First-principles data

PBEsol run on zinc-blende tin monocarbide finished: energy of mixing from Sn and C in the Fd-3m structure = 752.7 meV/atom